DFT results

crystal & symmetry & functional & remark & result & experimental value \\
\hline
IrS2 & C2/m & r²SCAN & - & electrons per atom (filled shells, Ir 5d) 7.5; band centre from the Fermi level (filled shells, Ir 5d) -3.83 eV; electrons per atom (filled shells, S 3p) 4.3; band centre from the Fermi level (filled shells, S 3p) -4.86 eV & - \\
Cu1 Fe1 Pd1 Rh1 & F-43m & r²SCAN & - & shear modulus 70.0 GPa; Young's modulus 188 GPa; Poisson ratio 0.34; density 10.3 g/cm³; hydrostatic bulk modulus 199 GPa; universal anisotropy index 2.7 & - \\
Bi1 Ir1 O6 Pd1 & P4_2nm & r²SCAN & - & nearest neighbours (Ir–O) 1.93 Å; nearest neighbours (Pd–O) 2.04 Å; nearest neighbours (Bi–O) 2.15 Å & - \\
Br1 H1 O1 Sr1 & C2/m & r²SCAN & - & quadrupole coupling size (O) 8.11 MHz; highest NQR line (O) 2.43 MHz; field gradient Vzz (H) 4.53 ×10²¹ V/m²; field gradient's asymmetry (H) 0.00; quadrupole coupling size (H) 0.313 MHz; highest NQR line (H) 0.235 MHz & - \\
Sn1 Zr3 & Pm-3m & r²SCAN & - & mean Bader charge (Zr) 0.57 e; mean Bader charge (Sn) -1.70 e & - \\
LiTlCdSe3 & Cm & r2SCAN+rVV10 & - & field gradient Vzz (Li) -0.049 ×10²¹ V/m²; field gradient's asymmetry (Li) 0.94; quadrupole coupling size (Li) 0.048 MHz; highest NQR line (Li) 0.027 MHz; field gradient Vzz (Tl) -13.7 ×10²¹ V/m²; field gradient's asymmetry (Tl) 0.56 & - \\
C6H10ClN3 & C2/c & r2SCAN + SOC & - & valence spin splitting 0.00 meV; valence spin splitting coefficient α 0.00 eV Å; conduction spin splitting 0.00 meV; conduction spin splitting coefficient α 0.00 eV Å & - \\
LaTiSe3 & Pnma & r²SCAN & - & mean Bader charge (La) 1.85 e; mean Bader charge (Ti) 1.60 e; mean Bader charge (Se) -1.15 e & - \\
Ba2 Ga1 Pd6 Sb1 & R-3m & r²SCAN & - & absorption of a small sphere in water (400 to 700 nm) 20 μm²/μm³; absorption of a small sphere in water (700 to 1350 nm) 5.6 μm²/μm³ & - \\
C9H10ClNO & P-1 & r2SCAN+rVV10 & - & quadrupole coupling size (N) 1.88 MHz; highest NQR line (N) 1.62 MHz; field gradient Vzz (Cl) 35.0 ×10²¹ V/m²; field gradient's asymmetry (Cl) 0.07; quadrupole coupling size (Cl) 69.2 MHz; highest NQR line (Cl) 34.6 MHz & - \\
MnPd5As & P4/mmm & r²SCAN & metallic, and in good metals electrons carry most of the heat & bulk over shear modulus 2.59; longitudinal sound speed 4.90 km/s; transverse sound speed 2.47 km/s; mean sound speed 2.77 km/s; Debye temperature 331 K; minimum lattice thermal conductivity 0.88 W/(m K) & - \\
Pd6In5Ga & Cmmm & r²SCAN & - & field gradient Vzz (Ga) 1.39 ×10²¹ V/m²; field gradient's asymmetry (Ga) 0.20; quadrupole coupling size (Ga) 5.75 MHz; highest NQR line (Ga) 2.89 MHz & - \\
Al1 Au6 Zr1 & C2/m & r²SCAN & - & electrons per atom (filled shells, Zr 4d) 3.1; band centre from the Fermi level (filled shells, Zr 4d) -3.17 eV; electrons per atom (filled shells, Au 5d) 9.6; band centre from the Fermi level (filled shells, Au 5d) -5.09 eV; electrons per atom (filled shells, Al 3p) 2.6; band centre from the Fermi level (filled shells, Al 3p) -4.32 eV & - \\
F12 K2 Ru1 Zn3 & R-3m & r²SCAN & - & hole mass (along c) 34 m_e & - \\
Cu1 F6 K1 & C2/m & r²SCAN & - & energy above hull 45 meV/atom; cohesive energy 2.88 eV/atom; density 3.18 g/cm³ & - \\
Mn1 Te8 Ti4 & C2/m & r2SCAN+rVV10 & - & site moments (Mn) 4.16 μB & - \\
Ag3 Al8 Sr3 & Immm & r²SCAN & - & interband ε2 (0.5 eV) 21; interband ε2 (0.75 eV) 26; interband ε2 (1 eV) 39; interband ε2 (1.25 eV) 34; interband ε2 (1.5 eV) 32; interband ε2 (2 eV) 25 & - \\
Ga1 Ge4 S40 V20 & I-4 & HSE06 & - & calculated band gap 0.87 eV & - \\
Ir3 Ru1 Si4 Th2 & P-4m2 & r²SCAN & - & calculated band gap with spin-orbit coupling 0.00 eV & - \\
As2 Te5 & C2/m & r2SCAN+rVV10 & - & resistivity times mean free path along worst axis 995 ×10⁻¹⁶ Ω m² & - \\
Ga3 Mg1 Sr1 & I-4m2 & r²SCAN & - & absorption of a small sphere in water (400 to 700 nm) 13 μm²/μm³; absorption of a small sphere in water (700 to 1350 nm) 5.5 μm²/μm³ & - \\
ε-TiO & - & r2SCAN+U & metallic, and in good metals electrons carry most of the heat & electronic thermal conductivity by Wiedemann Franz at 300 K (r2SCAN) 29 W/(m K); bulk over shear modulus 1.43; longitudinal sound speed 8.54 km/s; transverse sound speed 5.14 km/s; mean sound speed 5.69 km/s; Debye temperature 774 K; minimum lattice thermal conductivity 2.2 W/(m K) & TiO (phase not stated): Debye temperature 410 K \\
Y2Rh3Zn & R-3m & r²SCAN & - & interband ε2 (3 eV) 13; interband ε2 (5 eV) 6.3 & - \\
Pd2 Sb4 Sr3 & C2/m & r2SCAN+rVV10 & - & interband ε2 (0.5 eV) 22; interband ε2 (0.75 eV) 18; interband ε2 (1 eV) 20; interband ε2 (1.25 eV) 19; interband ε2 (1.5 eV) 17; interband ε2 (2 eV) 11 & - \\